1. Pt5InP in P4/mmm: PET-OMat-S (machine-learned potential) mean atomic volume 16.1 Å^3/atom